DFT results

reaction Pt(CH3)3(Cp)* + H* → Pt(CH3)2(Cp)* + CH4* on Pt(111) by rev-vdW-DF2 → Pt–C distance in the transition state, breaking bond 2.24 Å, d(C–H) at the transition state for the incipient bond 1.65 Å, TS imaginary mode frequency with a frozen slab (absolute value) 679 cm-1, total net Bader charge of the adsorbed species in the TS geometry 0.38 e, ZPVE correction to the forward barrier height 0.04 eV